Relaxed structures from a DFT study of Be on Al's site at the Al core of the 30° Shockley partial in AlSb (F-43m)

They can include metastable forms and reference structures, such as a clean host or a free molecule. Learned potentials proposed many of the starting structures, and made any amorphous part.

The defect in the dipole's cell (Al287BeSb288, net moment 1 μB), relaxed in r2SCAN:
576
Lattice="23.3494 -21.4254 1.0394 22.1577 21.4254 -0.9375 0 0 17.4789" pbc="T T T"
Sb 13.611 10.249 -0.399
Al 16.154 11.13 -0.265
Al 31.301 11.13 -0.331
Sb 18.731 6.685 -0.21
Sb 26.316 6.668 -0.175
Al 28.836 7.547 -0.236
Al 21.262 7.563 -0.174
Sb 21.23 10.238 -0.191
Sb 28.794 10.222 -0.241
Al 23.757 11.121 -0.186
Sb 16.183 13.813 -0.241
Al 18.723 14.698 -0.161
Al 26.275 14.686 -0.182
Sb 23.876 3.106 -0.087
Al 18.803 4.012 -0.136
Al 26.393 3.995 -0.114
Sb 23.755 13.797 -0.149
Sb 18.79 17.375 -0.073
Sb 26.298 17.362 -0.1
Al 24.005 0.435 0.047
Al 16.574 0.456 0.049
Al 21.33 18.283 -0.042
Sb 14.119 -0.49 0.137
Al 14.142 -3.172 0.299
Al 29.285 -3.1 0.26
Sb 31.911 -7.56 0.424
Sb 34.459 -3.907 0.42
Al 11.685 -6.872 0.498
Al 34.442 -6.615 0.527
Sb 11.712 -4.241 0.507
Sb 9.137 -7.638 0.64
Al 6.644 -3.155 0.77
Al 37.022 -3.084 0.894
Sb 6.696 -0.46 0.93
Al 4.247 0.485 1.041
Sb 44.9 -0.462 1.159
Al 42.403 0.454 1.217
Sb 37.24 -0.415 1.318
Sb 4.607 3.142 1.317
Al 7.176 4.01 1.393
Sb 7.236 6.69 1.495
Al 37.546 4.091 1.592
Sb 37.618 6.751 1.64
Sb 35.01 3.334 1.687
Al 9.788 7.546 1.703
Al 32.614 7.585 1.749
Sb 12.44 3.073 1.826
Sb 32.573 10.253 1.822
Al 12.343 11.167 1.762
Al 30.191 3.997 1.95
Sb 14.912 6.682 1.869
Sb 30.107 6.676 1.939
Sb 17.429 10.247 1.935
Al 27.535 11.11 1.95
Sb 10.436 -0.672 1.995
Al 14.969 4.004 1.954
Sb 22.529 6.672 2.019
Al 17.449 7.569 1.961
Al 25.052 7.554 2.007
Sb 25.015 10.228 1.996
Al 19.965 11.129 1.992
Sb 19.978 13.807 2.027
Sb 27.522 13.783 1.985
Al 22.507 14.696 2.047
Sb 20.079 3.115 2.072
Sb 27.675 3.114 2.068
Al 22.603 3.999 2.085
Sb 22.559 17.373 2.137
Al 25.084 18.28 2.113
Sb 25.31 -0.456 2.226
Sb 32.786 -0.44 2.212
Al 20.241 0.447 2.248
Al 27.819 0.446 2.187
Sb 17.733 -0.45 2.294
Al 12.821 0.446 2.254
Sb 20.4 -18.293 2.383
Al 22.92 -17.388 2.352
Sb 22.991 -14.712 2.437
Al 25.519 -13.821 2.45
Al 22.991 -6.686 2.45
Sb 22.932 -4.013 2.378
Al 17.878 -3.124 2.405
Al 25.454 -3.125 2.384
Al 35.112 0.804 2.407
Al 17.968 -13.802 2.498
Sb 17.976 -11.132 2.53
Sb 25.547 -11.143 2.482
Al 28.079 -10.257 2.531
Al 20.491 -10.246 2.482
Sb 20.471 -7.573 2.465
Sb 28.076 -7.577 2.503
Al 15.419 -6.71 2.548
Sb 15.377 -4.034 2.499
Sb 30.575 -4.001 2.487
Al 30.609 -6.683 2.584
Al 10.399 -3.287 2.618
Al 33.11 -3.088 2.556
Sb 33.164 -11.182 2.692
Al 12.932 -10.296 2.666
Sb 12.921 -7.631 2.708
Sb 35.714 -7.56 2.742
Al 7.876 -6.762 2.839
Sb 7.886 -4.097 2.903
Al 38.265 -6.708 2.974
Al 8.161 0.455 3
Sb 38.324 -4.027 3.057
Al 40.887 -3.146 3.16
Sb 3.078 -0.462 3.235
Al 0.585 0.459 3.295
Sb 41.152 -0.474 3.383
Al 38.673 0.44 3.451
Sb 8.5 3.081 3.562
Sb 38.798 3.126 3.721
Al 36.363 7.608 3.846
Al 11.078 3.909 3.944
Al 33.858 4.182 3.941
Sb 11.074 6.614 3.918
Sb 33.823 6.821 3.981
Al 13.61 7.551 4.031
Sb 13.611 10.247 3.974
Al 31.316 11.123 4.025
Al 28.84 7.563 4.121
Sb 28.8 10.236 4.125
Al 16.151 11.136 4.109
Sb 16.172 13.822 4.137
Sb 16.258 3.113 4.18
Sb 31.41 3.135 4.175
Al 18.794 4.001 4.238
Al 26.4 3.999 4.244
Sb 18.725 6.677 4.161
Sb 26.324 6.672 4.19
Al 21.257 7.56 4.197
Sb 21.232 10.236 4.178
Al 23.759 11.123 4.184
Sb 23.767 13.802 4.219
Al 18.714 14.698 4.215
Al 26.29 14.693 4.187
Sb 23.885 3.111 4.277
Sb 18.77 17.376 4.311
Sb 26.341 17.374 4.267
Al 21.308 18.28 4.334
Sb 21.541 -0.452 4.421
Sb 29.013 -0.461 4.423
Al 16.41 0.449 4.447
Al 24.045 0.441 4.402
Al 31.492 0.456 4.37
Sb 24.162 -18.289 4.532
Al 26.699 -17.386 4.55
Al 19.149 -17.39 4.582
Sb 26.778 -14.71 4.639
Al 21.73 -13.82 4.63
Sb 24.258 -7.579 4.644
Sb 19.152 -4.018 4.586
Sb 26.732 -4.022 4.593
Al 21.662 -3.123 4.554
Al 29.258 -3.123 4.637
Sb 13.88 -0.471 4.563
Sb 19.212 -14.713 4.666
Al 29.318 -13.826 4.709
Sb 21.749 -11.143 4.664
Sb 29.356 -11.143 4.73
Al 16.716 -10.256 4.726
Al 24.273 -10.254 4.663
Sb 16.697 -7.586 4.718
Al 19.208 -6.691 4.652
Al 26.787 -6.696 4.674
Al 14.099 -3.142 4.673
Sb 14.212 -11.161 4.822
Sb 31.911 -7.563 4.795
Sb 34.477 -3.932 4.798
Al 31.897 -10.258 4.851
Al 11.626 -6.701 4.874
Al 34.448 -6.636 4.898
Sb 11.591 -4.002 4.89
Sb 9.133 -7.63 5.006
Al 6.71 -3.16 5.135
Al 37.051 -3.12 5.237
Sb 6.974 -0.476 5.241
Al 4.444 0.453 5.373
Al 35.043 0.744 5.37
Sb 37.382 -0.463 5.618
Sb 44.812 -0.462 5.554
Al 42.316 0.456 5.627
Sb 4.636 3.126 5.677
Al 7.194 4.001 5.743
Al 37.611 4.087 5.938
Sb 7.247 6.684 5.853
Sb 37.622 6.747 6.016
Sb 35.096 3.282 6.106
Al 9.794 7.546 6.066
Al 12.343 11.169 6.134
Sb 12.401 3.046 6.22
Sb 14.9 6.663 6.245
Al 32.582 7.624 6.2
Sb 32.566 10.283 6.211
Al 14.948 3.979 6.334
Sb 30.086 6.691 6.312
Al 17.44 7.558 6.331
Sb 17.427 10.239 6.302
Al 27.534 11.105 6.322
Sb 20.088 3.116 6.438
Sb 27.643 3.111 6.446
Al 30.143 4.019 6.351
Sb 22.532 6.672 6.387
Al 25.055 7.553 6.375
Sb 25.015 10.226 6.365
Al 19.963 11.123 6.36
Sb 19.981 13.801 6.393
Sb 27.517 13.776 6.361
Al 22.51 14.695 6.411
Sb 32.906 -0.412 6.508
Al 22.611 3.999 6.452
Sb 22.567 17.373 6.495
Al 25.091 18.284 6.468
Sb 17.764 -0.455 6.596
Sb 25.273 -0.461 6.619
Al 20.264 0.447 6.581
Al 27.771 0.44 6.598
Al 22.904 -17.388 6.726
Sb 20.377 -18.292 6.76
Sb 22.983 -14.712 6.809
Al 25.511 -13.816 6.822
Sb 20.467 -7.575 6.842
Al 22.987 -6.69 6.824
Sb 15.381 -4.039 6.84
Sb 22.926 -4.017 6.755
Al 17.881 -3.127 6.759
Al 25.446 -3.13 6.76
Al 12.668 0.427 6.807
Al 17.974 -13.803 6.867
Sb 17.975 -11.132 6.905
Sb 25.544 -11.139 6.852
Al 28.079 -10.254 6.904
Al 20.491 -10.248 6.855
Sb 28.079 -7.574 6.873
Al 15.426 -6.713 6.904
Sb 30.583 -3.994 6.855
Al 33.119 -3.069 6.909
Al 12.935 -10.295 7.006
Sb 12.924 -7.633 7.003
Al 30.614 -6.678 6.955
Sb 33.166 -11.182 7.06
Sb 35.711 -7.559 7.121
Al 7.872 -6.776 7.216
Al 10.375 -3.283 7.193
Sb 7.865 -4.113 7.309
Al 38.255 -6.689 7.354
Sb 38.298 -4.002 7.457
Al 40.861 -3.13 7.54
Sb 3.119 -0.455 7.526
Al 0.62 0.459 7.609
Al 8.003 0.482 7.556
Sb 10.371 -0.665 7.81
Sb 41.009 -0.448 7.789
Al 38.496 0.495 7.93
Sb 8.462 3.112 7.953
Sb 38.77 3.159 8.128
Al 36.363 7.615 8.226
Al 11.056 3.925 8.326
Sb 11.065 6.625 8.291
Sb 13.612 10.249 8.343
Al 33.856 4.063 8.367
Sb 33.851 6.732 8.353
Al 13.605 7.554 8.401
Al 31.298 11.132 8.411
Sb 16.281 3.114 8.547
Sb 31.383 3.142 8.545
Sb 18.733 6.684 8.53
Al 28.828 7.554 8.51
Sb 21.232 10.237 8.549
Sb 28.791 10.225 8.5
Al 16.153 11.136 8.474
Sb 16.179 13.82 8.499
Al 18.807 4.012 8.604
Al 26.389 3.997 8.632
Sb 26.312 6.669 8.566
Al 21.264 7.562 8.566
Al 23.759 11.12 8.555
Sb 23.756 13.796 8.591
Al 18.72 14.702 8.577
Al 26.276 14.685 8.559
Sb 26.299 17.361 8.64
Al 31.593 0.486 8.674
Sb 23.874 3.106 8.654
Sb 18.785 17.38 8.666
Al 21.324 18.285 8.695
Sb 21.493 -0.452 8.804
Sb 29.093 -0.452 8.764
Al 24.005 0.435 8.789
Al 16.577 0.456 8.79
Sb 24.168 -18.29 8.893
Al 26.707 -17.389 8.905
Al 21.647 -3.123 8.926
Sb 14.121 -0.489 8.877
Al 19.137 -17.39 8.966
Sb 19.206 -14.713 9.042
Sb 26.781 -14.713 9
Al 21.726 -13.821 9.004
Sb 21.751 -11.144 9.035
Al 24.274 -10.254 9.035
Sb 24.263 -7.578 9.014
Al 19.194 -6.689 9.025
Al 26.791 -6.692 9.043
Sb 19.134 -4.014 8.959
Sb 26.74 -4.016 8.962
Al 14.143 -3.171 9.04
Al 29.267 -3.118 9.006
Al 29.324 -13.837 9.072
Sb 29.357 -11.151 9.098
Al 16.706 -10.255 9.099
Sb 16.68 -7.582 9.092
Sb 14.19 -11.139 9.194
Al 31.896 -10.259 9.22
Sb 31.909 -7.564 9.167
Al 11.686 -6.872 9.239
Sb 11.713 -4.241 9.247
Sb 34.462 -3.914 9.171
Al 34.44 -6.619 9.27
Sb 9.137 -7.637 9.381
Al 6.645 -3.158 9.51
Al 37.022 -3.056 9.645
Sb 6.696 -0.463 9.669
Al 4.248 0.483 9.779
Sb 44.873 -0.457 9.889
Al 42.368 0.454 9.95
Sb 37.171 -0.394 10.09
Sb 4.607 3.141 10.056
Al 7.176 4.01 10.132
Sb 7.236 6.69 10.235
Al 37.569 4.087 10.357
Sb 37.616 6.747 10.396
Al 9.788 7.547 10.442
Al 12.343 11.171 10.503
Sb 12.441 3.072 10.566
Sb 35.065 3.273 10.568
Sb 14.912 6.682 10.61
Al 32.592 7.609 10.559
Sb 32.57 10.271 10.572
Sb 10.436 -0.673 10.736
Al 14.97 4.004 10.694
Sb 30.096 6.679 10.686
Al 17.449 7.57 10.7
Sb 17.429 10.249 10.672
Sb 25.016 10.227 10.737
Al 19.964 11.131 10.73
Al 27.536 11.11 10.696
Sb 27.522 13.782 10.726
Sb 20.083 3.115 10.814
Sb 27.658 3.108 10.82
Al 22.608 3.998 10.831
Al 30.165 4.004 10.768
Sb 22.531 6.671 10.761
Al 25.054 7.553 10.754
Sb 19.977 13.809 10.765
Al 22.506 14.698 10.784
Sb 32.747 -0.448 10.898
Al 27.816 0.438 10.944
Sb 22.557 17.376 10.873
Al 25.082 18.281 10.851
Sb 25.306 -0.458 10.971
Sb 17.737 -0.45 11.036
Al 12.821 0.445 10.994
Al 20.246 0.447 10.991
Sb 20.383 -18.295 11.13
Al 22.908 -17.391 11.092
Sb 22.93 -4.014 11.119
Al 17.88 -3.123 11.146
Al 25.451 -3.128 11.128
Sb 22.985 -14.715 11.178
Al 17.967 -13.804 11.243
Al 25.514 -13.825 11.19
Sb 25.543 -11.147 11.222
Al 20.49 -10.248 11.223
Sb 20.47 -7.575 11.206
Sb 28.07 -7.584 11.243
Al 22.989 -6.688 11.191
Sb 15.379 -4.033 11.239
Sb 30.563 -4.011 11.229
Sb 17.975 -11.133 11.271
Al 28.075 -10.262 11.271
Al 15.42 -6.709 11.29
Al 30.602 -6.689 11.326
Al 33.087 -3.074 11.285
Sb 33.164 -11.181 11.432
Al 12.936 -10.294 11.415
Sb 12.922 -7.63 11.449
Al 10.4 -3.288 11.358
Al 35.055 0.742 11.393
Sb 35.714 -7.556 11.485
Al 7.878 -6.767 11.583
Sb 7.887 -4.1 11.644
Al 38.262 -6.695 11.715
Al 8.161 0.454 11.739
Sb 38.32 -4.015 11.804
Al 40.882 -3.138 11.901
Sb 3.071 -0.461 11.968
Al 0.576 0.459 12.025
Sb 41.139 -0.469 12.125
Al 38.645 0.416 12.222
Sb 8.5 3.081 12.301
Sb 38.778 3.11 12.498
Al 36.359 7.606 12.608
Al 11.078 3.91 12.683
Sb 11.074 6.615 12.657
Sb 13.611 10.249 12.713
Al 33.898 4.164 12.813
Sb 33.827 6.807 12.751
Al 13.609 7.553 12.77
Al 16.151 11.138 12.847
Al 31.319 11.118 12.789
Sb 16.258 3.112 12.92
Sb 31.437 3.116 12.936
Sb 18.725 6.677 12.9
Sb 26.327 6.669 12.936
Al 21.257 7.56 12.937
Al 28.844 7.56 12.884
Sb 21.231 10.237 12.917
Sb 28.801 10.233 12.87
Al 23.759 11.124 12.924
Sb 16.172 13.823 12.874
Al 26.289 14.694 12.927
Sb 23.89 3.11 13.026
Al 18.794 4.002 12.977
Al 26.407 3.995 13.009
Sb 23.766 13.803 12.958
Al 18.713 14.701 12.953
Sb 18.77 17.378 13.048
Sb 26.34 17.375 13.005
Al 31.528 0.426 13.108
Al 21.307 18.282 13.072
Sb 21.548 -0.451 13.166
Sb 29.03 -0.458 13.172
Al 16.41 0.448 13.187
Al 24.055 0.44 13.153
Sb 24.159 -18.289 13.269
Al 19.124 -17.396 13.335
Al 26.697 -17.386 13.287
Sb 19.153 -4.018 13.327
Sb 26.731 -4.023 13.334
Al 21.664 -3.123 13.296
Sb 13.88 -0.472 13.303
Sb 19.207 -14.718 13.411
Sb 26.777 -14.71 13.378
Al 21.725 -13.823 13.371
Al 29.317 -13.825 13.448
Sb 21.747 -11.145 13.405
Al 24.271 -10.256 13.404
Sb 24.257 -7.58 13.384
Al 19.209 -6.691 13.394
Al 26.786 -6.696 13.414
Al 14.099 -3.143 13.414
Al 29.256 -3.12 13.379
Sb 29.357 -11.142 13.47
Al 16.716 -10.257 13.469
Sb 16.698 -7.586 13.459
Sb 31.915 -7.558 13.534
Sb 34.48 -3.906 13.529
Sb 14.213 -11.163 13.568
Al 31.898 -10.253 13.591
Al 11.626 -6.702 13.617
Al 34.448 -6.611 13.633
Sb 11.591 -4.003 13.631
Sb 9.134 -7.634 13.753
Al 6.709 -3.16 13.874
Al 37.058 -3.084 13.989
Sb 6.97 -0.475 13.978
Al 35.111 0.808 14.017
Al 4.439 0.454 14.108
Sb 44.819 -0.461 14.29
Sb 37.412 -0.455 14.43
Al 42.325 0.456 14.36
Sb 4.636 3.127 14.414
Al 7.193 4.001 14.481
Sb 7.247 6.684 14.591
Al 37.529 4.073 14.697
Sb 37.62 6.736 14.769
Al 9.794 7.548 14.804
Al 12.343 11.175 14.872
Sb 12.4 3.046 14.958
Sb 35.04 3.279 15.027
Sb 14.899 6.664 14.983
Al 32.614 7.586 15.001
Sb 17.427 10.238 15.04
Sb 32.574 10.254 14.965
Al 14.947 3.979 15.072
Al 30.199 3.996 15.139
Sb 22.532 6.672 15.127
Sb 30.104 6.674 15.057
Al 17.44 7.558 15.07
Al 25.055 7.553 15.117
Sb 25.014 10.226 15.104
Al 19.963 11.124 15.099
Al 27.534 11.106 15.064
Sb 19.981 13.802 15.131
Sb 27.516 13.777 15.1
Sb 32.981 -0.378 15.247
Sb 20.086 3.116 15.178
Sb 27.679 3.112 15.2
Al 22.608 3.999 15.195
Al 22.51 14.696 15.15
Sb 22.566 17.373 15.233
Al 25.091 18.285 15.207
Sb 17.763 -0.456 15.336
Al 20.264 0.447 15.321
Sb 25.296 -0.457 15.369
Al 27.802 0.443 15.352
Sb 20.38 -18.291 15.499
Al 22.904 -17.387 15.464
Sb 22.985 -14.711 15.548
Sb 22.93 -4.014 15.496
Al 17.88 -3.128 15.499
Al 25.451 -3.127 15.502
Al 12.666 0.427 15.545
Al 17.964 -13.806 15.61
Al 25.511 -13.814 15.561
Sb 17.975 -11.135 15.646
Sb 25.546 -11.137 15.591
Al 28.08 -10.251 15.643
Al 20.49 -10.248 15.596
Sb 20.469 -7.574 15.583
Sb 28.082 -7.57 15.612
Al 15.425 -6.715 15.645
Al 22.989 -6.688 15.565
Sb 15.38 -4.04 15.58
Sb 30.592 -3.987 15.59
Al 33.118 -3.028 15.633
Sb 12.924 -7.636 15.744
Al 30.617 -6.67 15.691
Sb 33.167 -11.18 15.799
Al 12.932 -10.299 15.753
Sb 35.711 -7.552 15.855
Al 10.374 -3.283 15.933
Al 7.87 -6.774 15.958
Sb 7.864 -4.111 16.049
Al 38.258 -6.694 16.094
Sb 38.307 -4.01 16.191
Al 40.867 -3.13 16.282
Sb 3.122 -0.454 16.265
Al 0.624 0.461 16.347
Al 8 0.483 16.294
Sb 10.369 -0.665 16.548
Sb 41.068 -0.454 16.543
Al 38.576 0.502 16.647
Sb 8.461 3.112 16.692
Sb 38.78 3.168 16.858
Sb 11.065 6.625 17.03
Al 36.307 7.586 16.961
Al 11.055 3.925 17.065
Be 33.861 4.063 17.089
Sb 33.863 6.549 17.1
Al 13.604 7.554 17.14
Sb 16.279 3.114 17.286
Sb 31.569 3.207 17.287
Al 31.664 0.552 17.392
Sb 21.493 -0.453 17.542
Sb 29.158 -0.429 17.52
Sb 24.172 -18.288 17.629
Al 26.71 -17.388 17.643
Al 19.14 -17.386 17.704
Sb 26.783 -14.711 17.738
Al 21.73 -13.817 17.742
Sb 19.133 -4.016 17.698
Sb 26.755 -4.004 17.702
Al 21.647 -3.124 17.665
Sb 19.213 -14.71 17.78
Al 29.325 -13.835 17.811
Sb 21.755 -11.14 17.774
Sb 29.359 -11.149 17.836
Al 16.695 -10.266 17.837
Al 24.278 -10.249 17.774
Sb 16.677 -7.59 17.831
Sb 24.27 -7.572 17.753
Al 19.191 -6.692 17.764
Al 26.799 -6.682 17.781
Sb 14.182 -11.161 17.934
Al 31.898 -10.257 17.959
